Crystal  Space group  System  Functional  Remark  Result  experiment
ordered InP0.625Sb0.375  P1  -  hybrid DFT (HSE06)  -  theoretical gap between filled and empty levels 0.023 eV  -
MgSiO3 post-perovskite  Cmcm  Cr substituting for Si, 16.7% Cr  r²SCAN+rVV10  doubtful  theoretical widest gap near the Fermi level 1.427 eV  undoped MgSiO3 (enstatite, Pbca): band gap = 8.8 eV (300 K, normal-incidence specular reflectance)
GeSiCSn (100) surface  Pmm2  9.0 Å thin film  DFT-PBEsol  -  surface energy 0.90 J/m2  -
ordered Mg0.5Zn0.5S0.625Te0.375  P3m1  neutral point defect Te(i), 64-atom host supercell  HISS  -  theoretical widest gap near the Fermi level 1.540 eV; theoretical gap between filled and empty levels 1.540 eV  -
KNaMnH6  F-43m  -  RPA@r²SCAN  doubtful: it includes the strain energy of another functional's geometry  energy of mixing from K2MnH6 and Na2MnH6 in the Fm-3m structure 22.71 meV/atom  -
BeCN2 (110) surface  I-42d  10.9 Å thin film  MACE-MPA-0+D3(BJ) (machine-learned potential)  -  surface energy 0.19 J/m2  -
AuRbCsP  Amm2  point defect Ge(P) (6-fold site), 1 of 8 replaced  evGW0@r²SCAN  -  theoretical widest gap near the Fermi level 1.056 eV; theoretical gap between filled and empty levels 1.056 eV  -
AlCu3La3  P2_1/m  -  r²SCAN+rVV10  -  density of states within about 0.4 eV of the Fermi level 0.814 states/eV per atom  -
In3Pd2  P-3m1  point defect Sn(Pd), 8.33% Sn doping  r²SCAN+SOC  -  density of states within about 0.4 eV of the Fermi level 0.239 states/eV per atom  -
HfSe  I4_1md  point defect Bi(Hf), 1 of 18 replaced  mBEEF  doubtful: the moment doesn't fit the electron count, so bands are partly filled on this k-mesh  net spin moment of the cell 0.630 μB; largest spin moment on one atom 0.086 μB  -
PtSbSe (11-20) surface  P3m1  11.7 Å thin film  PET-OMat-S (machine-learned potential)  -  surface energy 0.66 J/m2  -
VNb3Te8  R-3m  -  LDA+SOC  not the ground state  net magnetic moment 0.14 μB/atom  -
CuIn3P2S2  P-4m2  Bi substituting for S, 1 in 8  DFT (r2SCAN)  -  lattice constant a 4.107 Å; lattice constant c 11.42 Å; mean distance from the doped site to its 4 nearest neighbours 2.748 Å; change in volume per atom 2.687 %  -
RuMo2TaGe8  Pm  neutral point defect V(Ge) (site 6 of 8), 24-atom host supercell  r²SCAN+rVV10  -  density of states within about 0.4 eV of the Fermi level 0.381 states/eV per atom  -
Zn2Cd3MgSe6  P3m1  neutral point defect Zn(Cd) (site 1 of 3), 48-atom simulation cell, with respect to the elemental phases  vdW-DF-cx  doubtful: it includes the strain energy of another functional's geometry  formation energy -0.19 eV  -
Zn10AuPd3Y2  Cm  -  PET-MAD-S 1.6 (machine-learned potential)  doubtful: the cell and its end members may not have kept one structure  energy of mixing from YAu2Zn5 and YPd2Zn5 in the Immm structure 1.269 meV/atom  -